Calculated properties

Calculations on CuSnTi in P6_3/mmc with r²SCAN yield a calculated bandgap energy of 0.00 eV.
Calculations on Si3Tc5 in I4/mcm with r²SCAN yield a CIELAB lightness of 79, a color coordinate a* of 0.00, a yellowness (b*) of 1 and a C*_ab of 1.
With r²SCAN+rVV10, we obtain for Sc3Te4 in Cmmm a reflectance trough wavelength of 450 nm and a R_min at the reflectivity dip of 30 %.
With r²SCAN, we obtain for HfSnY in P4/nmm an average interband ε₂ between 800 and 2500 nm of 22.
Calculations on Ba2K3NpS6 in C2/m with r²SCAN+rVV10 yield a magnetic moment per atom of 0.00 μB/atom.
Calculations on Ir2TaZr in Amm2 with r²SCAN yield a reflectivity at 450 nm of 52 %, a reflectivity at 550 nm of 52 %, a reflectivity at 633 nm of 51 % and a reflectivity at 650 nm of 51 %.
With r²SCAN+rVV10, we obtain for Dy(OH)2Br in P21/m a conduction-band effective mass of 1.00 m_0.
Calculations on Y12Co5In in Immm with r²SCAN yield a largest sphere-integrated spin magnetisation of 1.52 Bohr magnetons.
Calculations on La2Zn3Ga4Sn in P-4m2 with r²SCAN yield a CIELAB lightness of 82, a color coordinate a* of 2, a yellowness (b*) of -1 and a C*_ab of 2.
With r²SCAN, we obtain for CaSc3Se4 in P4/mmm a CIELAB lightness of 46, a color coordinate a* of 43, a yellowness (b*) of 14 and a C*_ab of 45.
Calculations on Na2LiPuBr6 in R3 with r²SCAN+rVV10 shifted to the HSE06 gap yield an ordinary index n_o at 589 nm (E ⊥ c) of 1.74 and a refractive index n in the crystallographic c direction at λ = 589 nm of 1.75.
Calculations on C12H13NO3 in P21 with r²SCAN+rVV10 shifted to the HSE06 gap yield a long-wavelength limit of the optical refractive index n_∞ of 1.70, an ε_∞ of 2.88, a 589 nm refractive index of 1.73, a long-wavelength refractive-index anisotropy of 0.201, a birefringence (λ = 589 nm) of 0.222 and a V-number of 30.
With r²SCAN, we obtain for ordered Hf0.5Ti0.5Rh in P4/mmm a worst-axis ρ_0λ of 8.35 ×10⁻¹⁶ Ω m² and a transport spin polarization P_t of 1 %.
With GW (G0W0@r²SCAN), we obtain for breyite (calcium metasilicate) a calculated bandgap energy of 7.98 eV.
Calculations on Br6CdPuRb in P-31c with r²SCAN+U yield a magnetisation μ_0M of 0.17 T.
Calculations on Ge3Se4TeY8 in R-3m with r²SCAN+rVV10 yield a 4d orbital population per Y atom (occupied states) of 2.0, a 4s orbital population per Ge atom (occupied states) of 1.3, a barycentre of the filled part of the Ge 4s band referenced to the Fermi energy of -8.36 eV, a 4p orbital population per Ge atom (occupied states) of 3.3, a barycentre of the filled part of the Ge 4p band referenced to the Fermi energy of -1.89 eV and a 5s orbital population per Te atom (occupied states) of 1.6.